DFT results

Li₂GaAlTe₄ (#82)
functional: r2SCAN+rVV10
per-atom electron population of the occupied Ga(4s) states: 1.1
occupied Ga 4s band center relative to the valence band maximum: -6.69 eV
per-atom electron population of the occupied Ga(4p) states: 1.9
per-atom electron population of the occupied Al(3p) states: 1.8
per-atom electron population of the occupied Te(5s) states: 1.7
occupied Te 5s band center relative to the valence band maximum: -10.52 eV

Gd₂W₂O₉ (#63), 155Gd nuclear gamma resonance (NGR) spectrum
functional: r²SCAN
average Mössbauer isomer shift (IS) referenced to a source in a matrix of SmPd₃: 0.60 mm/s

Cs(BF₄)₂ (#12)
functional: r2SCAN shifted to the HSE06 gap
computed absorption edge offset above E_g: 0.07 eV
E_onset (direct absorption, α = 10/μm): 2.89 eV
optical absorption coefficient for vertical transitions at a wavelength of 589 nm: 0.00 per μm
limiting efficiency of a 0.5-micrometre-thick solar cell based on the direct absorption spectrum: 7.0 %

KCdMnCl₆ (#15)
functional: HSE06
computed direct band gap: 1.95 eV

CaNi₄Au₈ (#139)
functional: r²SCAN
mean Bader basin volume V_Bader of Ca: 12.6 Å³
mean Bader basin volume V_Bader of Ni: 11.2 Å³
mean Bader basin volume V_Bader of Au: 19.2 Å³

Li₂AcAlO₄ (#121)
functional: r²SCAN
per-atom electron population of the occupied O(2p) states: 5.1
occupied O 2p band center relative to the valence band maximum: -1.59 eV

Ni₆BAs₂ (#189)
functional: r²SCAN
plasma frequency ω_p: 3.67 eV
root-mean-square Fermi velocity: 4.71 ×10⁵ m/s
λ × ρ_0: 18.2 ×10⁻¹⁶ Ω m²
minimum plasma frequency: 2.89 eV
plasma frequency along the direction where it is highest: 4.00 eV
resistivity–mean free path product along the best axis: 15.0 ×10⁻¹⁶ Ω m²

K₂MnU₂Se₆ (#12)
functional: r2SCAN+rVV10
occupied U 5f band center relative to the Fermi level: -1.06 eV
per-atom electron population of the occupied Se(4p) states: 4.6
occupied Se 4p band center relative to the Fermi level: -2.88 eV

Ca₃Ga₂Si₃ (#63)
functional: r²SCAN
per-atom electron population of the occupied Ga(4s) states: 1.2
occupied Ga 4s band center relative to the Fermi level: -7.52 eV
per-atom electron population of the occupied Ga(4p) states: 2.8
occupied Ga 4p band center relative to the Fermi level: -3.25 eV
per-atom electron population of the occupied Si(3p) states: 3.4
occupied Si 3p band center relative to the Fermi level: -3.11 eV

BaCaS₂ (#166)
functional: r2SCAN+rVV10
Ca NQCC (absolute value): 0.726 MHz
highest ν_NQR(Ca): 0.156 MHz
S-site V_zz: -0.31 ×10²¹ V/m²
η_Q(S): 0.00
S NQCC (absolute value): 0.528 MHz
highest ν_NQR(S): 0.264 MHz

PdGa₂ (#225)
functional: r²SCAN
unscreened free-carrier plasma energy ħω_p: 8.67 eV
energy of the lowest-lying plasmon: 14.48 eV
plasmonic quality factor −ε_1/ε_2 at 633 nm: 1.8
fraction of incident sunlight absorbed by an opaque specimen: 22 %
daylight transmission at 10 nm thickness: 41 %
interband ε_2 averaged over 800–2500 nm: 19

YRhCu₄ (#216)
functional: r²SCAN
⟨q_Bader⟩(Y): 1.69 e
⟨q_Bader⟩(Rh): -0.78 e
⟨q_Bader⟩(Cu): -0.23 e

V₆CoRu (#200)
functional: r²SCAN
formation energy: -0.2 eV per atom

Cu₂MoO₅ (#12)
functional: r2SCAN shifted to the HSE06 gap
E_onset (direct absorption, α = 1/μm): 3.19 eV
computed absorption edge offset above E_g: 0.11 eV
E_onset (direct absorption, α = 10/μm): 3.29 eV
optical absorption coefficient for vertical transitions at a wavelength of 589 nm: 0.00 per μm
limiting efficiency of a 0.5-micrometre-thick solar cell based on the direct absorption spectrum: 2.8 %

ZnAl2Te4 (Fd-3m)
functional: r2SCAN+rVV10
G: 27.8 GPa
elastic modulus (E): 71.9 GPa
lateral contraction ratio ν: 0.29
mass per unit volume: 5.50 g/cm^3
B: 57.5 GPa
Ranganathan–Ostoja-Starzewski anisotropy index: 1.3
observed: ZnAl2Te4 (phase not stated): density 4.955 g/cm³ (x-ray density)

CsHgBr₂ (#121)
functional: r2SCAN+rVV10
mean Bader basin volume V_Bader of Cs: 37.8 Å³
mean Bader basin volume V_Bader of Hg: 27.8 Å³
mean Bader basin volume V_Bader of Br: 39.0 Å³

Sc₃Ru₂Ir (#123)
functional: r²SCAN
reflectivity (450 nm): 38 %
reflectivity (550 nm): 41 %
reflectivity (633 nm): 41 %
reflectivity (650 nm): 44 %

La₂ScIr₄Sb₃ (#115)
functional: r²SCAN
real part of the dielectric constant at a wavelength of 633 nm: 10
dielectric loss factor ε″ at 633 nm wavelength: 13

SrCaAsI (#160)
functional: r2SCAN+rVV10
computed bandgap: 1.8 eV

TiNbVZn (#99)
functional: r²SCAN
reflectivity (450 nm): 55 %
reflectivity (550 nm): 52 %
reflectivity (633 nm): 55 %
reflectivity (650 nm): 56 %

La₅Cu₆ (#65)
functional: r²SCAN
remark: metallic, and in good metals electrons carry most of the heat
B/G: 4.48
speed of longitudinal sound waves: 3.09 km s⁻¹
v_t: 1.28 km s⁻¹
Debye velocity: 1.45 km s⁻¹
θ_Debye: 150 K
amorphous limit of the lattice thermal conductivity: 0.38 W m-1 K-1

TlGeSbO₄ (#11)
functional: r2SCAN+rVV10
energy above the ground-state hull: 89 meV atom⁻¹
E_coh per atom: 4.37 eV per atom
mass per unit volume: 6.46 g/cm^3
formation energy with SOC: -1.396 eV per atom

SrLa4P5 (Immm)
functional: r2SCAN+rVV10
plasma frequency ω_p: 2.25 eV
root-mean-square Fermi velocity: 2.70 ×10⁵ m/s
λ × ρ_0: 28.8 ×10⁻¹⁶ Ω m²
minimum plasma frequency: 1.75 eV
plasma frequency along the direction where it is highest: 2.58 eV
resistivity–mean free path product along the best axis: 22.3 ×10⁻¹⁶ Ω m²

TiNbMoGa (#99)
functional: r²SCAN
unscreened free-carrier plasma energy ħω_p: 2.96 eV
energy of the lowest-lying plasmon: 20.16 eV
fraction of incident sunlight absorbed by an opaque specimen: 41 %
daylight transmission at 10 nm thickness: 14 %
hyperbolic bandwidth: 0.00 eV
interband ε_2 averaged over 800–2500 nm: 42